formula  space group  system  theory  remark  result
the gas-phase reaction Ta(nBu)Cl4 → TaCl4 + nBu  -  -  CCSD(T)//PBE0-D3(BJ)  -  bond dissociation enthalpy at 298 K 222.0 kJ/mol
amorphous Ga2O3  -  Ga atom (neighbours O at 1.85, 1.87 and 1.87 Å; nearest metal Ga at 2.66 Å; 1.19 Å from the defect) with the most spin in its sphere at an O vacancy holding one H (charge 0; as H on metal; the missing O was bonded to 3 Ga; nearest metals Ga at 1.2 Å, Ga at 1.8 Å, Ga at 2.5 Å, Ga at 3.1 Å and Ga at 3.2 Å)  HSE06 on r²SCAN geometries  not checked against measurements; a learned potential made the glass; this method's Ga and In couplings were 30 to 70% too small in two measured radicals; the isotropic part lacks core polarization; this form is never the stable one in HSE06  Ga-69 isotropic HFCC 2330 MHz; ⁶⁹Ga principal HFCC (smallest in magnitude) 2245 MHz; intermediate-magnitude ⁶⁹Ga A-tensor principal component 2247 MHz; principal ⁶⁹Ga hyperfine coupling constant of largest magnitude 2497 MHz
a-Al2O3  -  reaction Al-O + H2O → Al-OH + H-O of one molecule with one Al-O bond, attack at the Al of one AlO4 unit, 1.79 Å bond taken as typical, leaving O shared by 3 Al at 125° and 134° to this bond  r²SCAN+rVV10  barely checked against measurements; a learned potential made the glass; other bonds change too; probably about 0.2 eV too low, to judge by coupled cluster on molecules; the search is unsure in glasses with a metal; includes the molecule's move from another atom, where it may react more easily; the attacked bond doesn't fully break  ΔE‡ relative to the molecule's lowest minimum beside the bond 2.04 eV
a-InGaO (In:Ga = 1:1)  -  O atom (bonded to 2 In and 2 Ga; 3.84 Å from the defect) at interstitial H (charge -1; as a hydroxyl; nearest metals Ga at 2.4 Å, Ga at 2.5 Å, Ga at 2.5 Å, Ga at 2.8 Å and In at 2.9 Å)  DFT (r2SCAN)  such values missed their lab check; a learned potential made the glass; it may ionize in a larger cell; metals trap two of the electrons, and in HSE06 such forms are almost never as stable as charge +1; includes a lasting rearrangement of the glass; the sign means little, as η is near 1  oxygen-17 quadrupolar coupling C_Q 3.10 MHz; EFG asymmetry parameter η 0.93
platinum  Fm-3m  (111) ISF  RPBE on r²SCAN geometries  -  fault energy per unit area 280 mJ/m²
surface reaction Al(CH3)I2_ads → Al(CH3)I_ads + I_ads on single-crystal Mo(110)  -  -  harmonic transition-state theory on r²SCAN+rVV10//rev-vdW-DF2  the same calculation in rev-vdW-DF2 missed its lab check on barriers; an adsorbate has partly split; a pose with a barely broken bond is lower; the path may not begin at the reactant's pose  log10 of the reverse rate constant in s⁻¹ at 300 °C, per site at unit coverages -20.1
a Ga dangling bond (backed by two As and one O) near the interface of Al2O3 on cation-terminated In0.5Ga0.5As(001)  -  0.5 Å into the In0.5Ga0.5As from interface 1, the upper cation-terminated (001) face of In0.5Ga0.5As against Al2O3, total charge 0, reaction: Ga• + H2O → Ga-OH + H  r²SCAN + transition-state theory with a kT/h prefactor  one path at one site in one model; the released atom ends up bonded, not free; the reactants have a lower arrangement; not checked against measurements  base-10 logarithm of the zero-point-corrected forward rate in s⁻¹ at 125 °C 3.5; base-10 logarithm of the zero-point-corrected forward rate in s⁻¹ at 400 °C 7.6
Ti-terminated C49 TiSi2(010) / 8 F atoms per nm² / Si2-terminated C49 TiSi2(010) junction  -  bottom-to-top order, close-packed directions parallel  DFT (r2SCAN)  an idealized interface  average QTAIM (Bader) charge of the interlayer F atoms -0.77 e; minimum F-Si distance 2.72 Å; minimum F-Ti distance 1.91 Å
isolated strontium atom on a free-standing hexagonal BN monolayer with a quadruple vacancy, formed by removing one B atom and the three atoms bonded to it  -  adsorbed state, 68-atom supercell of the sheet  r²SCAN+rVV10  -  highest occupied molecular orbital (HOMO) energy with respect to the vacuum on the atom's side of the sheet -2.55 eV; lowest unoccupied level relative to vacuum on the atom side -1.99 eV
the gas-phase dissociative electron attachment e⁻ + SnH2Me → SnH2⁻ + CH3  -  -  r²SCAN-D4//ωB97X-D3(BJ)  not checked against measurements  thermochemical threshold at 0 K 0.35 eV
the reaction Co(Me-amd)2* → Co(Me-amd)* + Me-amd* on Si-terminated CoSi2(111)  -  Me-amd: N,N'-dimethylacetamidinate  RPBE//rev-vdW-DF2  this method puts whole depositions too far uphill  reaction energy with each species adsorbed separately -1.37 eV
F on O's site in amorphous In-Ga-Zn oxide (In:Ga:Zn = 3:2:1)  -  at an O site originally bonded to Ga at 1.87 Å, Zn at 2.04 Å, Zn at 2.09 Å, In at 2.10 Å, Fermi level at the conduction band minimum, against ½F2 and ½O2  DD-PBE0  a learned potential made the glass; not checked against measurements; one site in one model  energy of formation for charge state +1 -0.18 eV; energy of formation for charge state -1 1.06 eV
gas-phase dissociative attachment (e + B(NH3) → NH3 + B⁻)  -  -  ωB97M-V//ωB97X-D3(BJ)  not checked against measurements; the neutral has a lower form  thermochemical threshold at 0 K 0.22 eV
an antiparallel bilayer of MoSe2 on WSe2 in AbA CbC stacking  -  sites lettered from the bottom, anions in capitals, strained to a common lattice, in an applied vertical field D/ε0, positive upward, atoms held fixed, steps are vacuum above minus below, without the applied field's own drop  DFT (LDA)  not checked against measurements  electrostatic potential step at D/ε_0 = 2 V/nm 2212.3 mV
the hcp Re(0001) / hcp Ru(0001) junction  -  listed from the bottom up, strained by up to 1%, close-packed rows parallel  DFT (r2SCAN)  this method missed its lab check; an idealized interface  work of adhesion of Ru on Re 5.93 J/m²
atomic Cl adsorbed on β-Si3N4(0001) with 6.0 F and 6.0 NH per nm²  -  coverage of 0.67 × 10¹⁴ cm⁻²  r²SCAN+rVV10  the gap nearly closes, so it's sensitive to the cell and method  shortest N-H···Cl hydrogen bond length, from surface H to acceptor Cl 2.32 Å
hydroxylated hexagonal La2O3(0001) surface at a coverage of 10.0 OH nm⁻²  -  Hf atom (in C6H18HfN3; bonded to 3 N, and to 3 O of the surface) of the adsorbed product of the step O-H* + Hf(NMe2)4 → O-Hf(NMe2)3* + HNMe2, coverage 0.83 × 10¹⁴ cm⁻²  r²SCAN ΔSCF on r²SCAN+rVV10 geometries  not checked against measurements; one of several forms of this termination; the surface is metastable, as it has a lower form; the product may have lower forms; less sure for a transition metal in a compound  initial-state part of the Hf 4f7/2 shift (relative to Hf bonded to 4 N in gaseous Hf(NMe2)4) -0.67 eV
gas-phase protolysis MoOCl4 + (CH3)3CNH2 → MoO((CH3)3CNH)Cl3 + HCl  -  -  PBE0-D3(BJ)//ωB97X-D3(BJ)  the same calculation in ωB97M-V missed its lab check on transition metals' reaction enthalpies  H(products) − H(reactants) at 298 K -30.0 kJ/mol
surface step CCHCHCHC* + O* → CCHCHCC* + OH* on the (211) face of rhodium  -  -  harmonic transition-state theory on rev-vdW-DF2  this method missed its lab check on barriers  log10 of the forward rate constant in s⁻¹ at 200 °C, per site at unit coverages -2.5; log10 of the forward rate constant in s⁻¹ at 300 °C, per site at unit coverages 0.2; log10 of the forward rate constant in s⁻¹ at 400 °C, per site at unit coverages 2.1; log10 of the reverse rate constant in s⁻¹ at 300 °C, per site at unit coverages 2.2
polar orthorhombic (Pca21) ZrO2 with Y on 6.25% of the cation sites and F on 3.12% of the anion sites  -  stress-free, one quasi-random Zr30Y2O62F2 cell  r²SCAN+rVV10  not checked against measurements  computed bandgap (counting any defect levels) 4.42 eV
layered hexagonal Ga0.75Sc0.25N alloyed with Y (2.08% of the cation sublattice), flat layers imposed  -  unstressed, disorder represented by a single Ga35Sc12YN48 quasirandom cell  r²SCAN+rVV10  -  ECN of N 4.1; mean bond length of nitrogen atoms 2.023 Å
amorphous InGaZnO4 of low density (5.53 g/cm³)  -  O atom (neighbours Ga at 1.81 Å (which has 5 O), Zn at 2.00 Å (5 O), In at 2.06 Å (6 O), Zn at 2.45 Å (5 O); 2.5 Å from the defect) at interstitial H (charge -1; as H on metal; nearest metals Zn at 1.7 Å, Ga at 1.8 Å, Zn at 2.2 Å, Ga at 2.9 Å and Ga at 3.1 Å)  LAK on r²SCAN geometries  such values missed their lab check; a learned potential made the glass; usually not the lowest form at this charge; the sign means little, as η is near 1  oxygen-17 quadrupolar coupling C_Q -3.64 MHz; EFG asymmetry parameter η 0.85
AlN(10-10), with one NH2 on each top Al and one H on each top N  -  band of the twist of CH2 bonded to C and N (3 modes per cell) at the reacting site after the step N-H* + Hf(NEtMe)4 → N-Hf(NEtMe)3* + HNEtMe, 0.9 nm² cell  rev-vdW-DF2  the product may have lower forms  intensity-weighted band center in the harmonic approximation 1283 cm⁻¹
bare TiN(100) surface  -  reaction Mo(PhEt)2 → C16H19Mo* + H* (by C-H scission, on the surface's metal atoms; Mo(PhEt)2 = bis(ethylbenzene)molybdenum) at a full inhibitor layer of pyridine (bound by pyridine → C5H4N* + ½ H2; 4.5 per nm²), less one molecule per cell,, surface cell area 1.78 nm²  r²SCAN+rVV10  not checked against measurements; a structure isn't fully relaxed; an unconfirmed saddle  ΔE_TS (vs. separated reactants) 1.47 eV; ΔE_TS, inhibited minus uninhibited surface, each at its best site 1.54 eV
gaseous HCN⁺  -  doublet, cation of: hydrogen cyanide  ωB97X-D3(BJ)  -  ZPE 0.405 eV
zinc- and tantalum-codoped wurtzite GaN, with 4.17% and 2.08% of cation sites occupied, respectively  -  unstressed, disorder represented by a single Ga45Zn2TaN48 quasirandom cell  r²SCAN+rVV10  -  ECN of Ga 4.0; mean bond length of gallium atoms 1.944 Å; ECN of Zn 4.0; mean bond length of zinc atoms 2.019 Å; ECN of Ta 4.0; mean bond length of tantalum atoms 1.945 Å
reaction SiH(SiH3)(OH)-SiH3 + H3PO4 (Si-Si cleavage, aqueous, Si cluster model)  -  reactants plus 3 explicit H2O, etchant conc. 1 M, direct non-adduct route  ωB97M-V/SMD//B3LYP-D4  this method missed its lab check  gas-phase electronic contribution to the activation free energy at 25 °C 47.3 kJ/mol; continuum solvation correction ΔΔG_solv to the free-energy barrier at 25 °C -6.1 kJ/mol; zero-point correction to the Gibbs free energy barrier at 25 °C 7.3 kJ/mol; ΔH_therm contribution to ΔG‡(25 °C) -4.3 kJ/mol; entropic component of the activation free energy (−TΔS, 25 °C) 63.4 kJ/mol
surface step C2H5* + O* → C2H4* + OH* on the (110) face of tungsten  -  -  harmonic transition-state theory on RPBE//rev-vdW-DF2  -  log10 of the forward rate constant in s⁻¹ at 200 °C, per site at unit coverages -0.1; log10 of the forward rate constant in s⁻¹ at 300 °C, per site at unit coverages 2.2; log10 of the forward rate constant in s⁻¹ at 400 °C, per site at unit coverages 3.8; log10 of the reverse rate constant in s⁻¹ at 300 °C, per site at unit coverages 8.5
a 3-atom Ni cluster on a free monolayer of MoS2, with one top S in 16 missing  -  unreacted with the surface  rev-vdW-DF2  the same calculation in r2SCAN+rVV10 missed its lab check  energy of the heaped or upright form less the flat-lying form 1.46 eV
aqueous cleavage of the Si-H bond of Si(AsH2)(SiH3)(OH)-H (a cluster model of silicon with arsenic) by water  -  associative route in pure H₂O, 3 explicit waters in addition to the reactants  r²SCAN-D4/SMD//B3LYP-D4  this method missed its lab check; the change with temperature is unreliable  log10 k (Eyring, per bond, k in s⁻¹, 80 °C, pure water) -0.8; log10 k (Eyring, per bond, k in s⁻¹, 160 °C, pure water) -0.1
CH3CCH adsorbed on Si-terminated tetragonal MoSi2(112)  -  -  r²SCAN+rVV10//rev-vdW-DF2  the same calculation in rev-vdW-DF2 missed its lab check  ΔE_ads (negative for stable adsorption) -2.33 eV; formation energy relative to CH4(g) and H2(g) 2.98 eV
formation of the loosely bound complex GaCl(OH2)⁻ and a free Cl atom by DEA to GaCl2(OH2) in the gas phase  -  -  PBE0-D3(BJ)//ωB97X-D3(BJ)  not checked against measurements  thermochemical threshold at 0 K 1.97 eV